Computed values

* CaLaPd2As2 (P-3m1, no. 164): SevenNet-0 (machine-learned potential) (remark: without LO-TO splitting) top zone-centre optical mode 176 cm-1
* MgZn2Te3 (Cmc21, no. 36): DFT-PBEsol (remark: without LO-TO splitting) top zone-centre optical mode 247 cm-1
* MnPd7 (Fm-3m, no. 225): DFT-r2SCAN (remark: not the ground state; without LO-TO splitting) top zone-centre optical mode 230 cm-1
* L10 VPt: DFT-PBEsol (remark: without LO-TO splitting) top zone-centre optical mode 230 cm-1
* InAlGa2TeSe3 (Cm, no. 8), +0.8% biaxial strain in the (100) plane: rVV10 (remark: without LO-TO splitting) top zone-centre optical mode 347 cm-1
* MnP-type PdSi (Pnma), -3% biaxial strain in the (001) plane: PET-OMAD-S (machine-learned potential) (remark: without LO-TO splitting) top zone-centre optical mode 387 cm-1
* Hf2MoPd (P4/mmm, no. 123): DFT-r2SCAN (remark: without LO-TO splitting) top zone-centre optical mode 206 cm-1
* Ta2Hf5 (I4/mmm): PET-OMAD-S (machine-learned potential) (remark: without LO-TO splitting) top zone-centre optical mode 152 cm-1
* Sc3Zn2In (P4/mmm, no. 123): SevenNet-0 (machine-learned potential) (remark: without LO-TO splitting) top zone-centre optical mode 168 cm-1
* LuNiSiN (P4/nmm, no. 129): PET-OMAD-S (machine-learned potential) (remark: without LO-TO splitting) top zone-centre optical mode 835 cm-1
* La2IrNi (R3m, no. 160): HSE06+D3(BJ) (remark: without LO-TO splitting) top zone-centre optical mode 285 cm-1
* RbKZn2Bi2 (P-3m1, no. 164): DFT-PBEsol (remark: without LO-TO splitting) top zone-centre optical mode 172 cm-1
* Sc2InAlN4 (P4mm, no. 99): DFT-PBEsol (remark: without LO-TO splitting) top zone-centre optical mode 737 cm-1
* Ca2CrN2 (C2/m, no. 12): DFT-r2SCAN (remark: without LO-TO splitting) top zone-centre optical mode 757 cm-1
* Cd2Hg2SeTe3 (Pmm2): DFT-PBEsol (remark: without LO-TO splitting) top zone-centre optical mode 166 cm-1
* CuPd2Sn (Fm-3m): DFT-HSE06 (remark: without LO-TO splitting) top zone-centre optical mode 176 cm-1
* Ba2ScO3 (Immm), +0.75% uniaxial strain along [001]: DFT-PBEsol (remark: without LO-TO splitting) top zone-centre optical mode 451 cm-1
* YCdGa (P63mc, no. 186), at 4 GPa: DFT-r2SCAN (remark: without LO-TO splitting) top zone-centre optical mode 208 cm-1
* Li2MgBr4 (Cmmm): DFT-PBEsol (remark: without LO-TO splitting) top zone-centre optical mode 344 cm-1
* TaRuAl (I4mm, no. 107): PET-MAD-S 1.6 (machine-learned potential) (remark: without LO-TO splitting) top zone-centre optical mode 335 cm-1
* K2TlVSe4 (I-42m, no. 121), at 0.5 GPa: DFT-PBEsol (remark: without LO-TO splitting) top zone-centre optical mode 374 cm-1
* BaSr5SSe3Te2 (Cm, no. 8), -2.4% uniaxial strain along [100]: DFT-HSE06 (remark: without LO-TO splitting) top zone-centre optical mode 189 cm-1
* Ga3Al2As4Sb (R3m): DFT-PBEsol (remark: without LO-TO splitting) top zone-centre optical mode 367 cm-1
* CsCaSbCl6 (P312, no. 149): r²SCAN+D3(BJ)-ATM (remark: without LO-TO splitting) top zone-centre optical mode 262 cm-1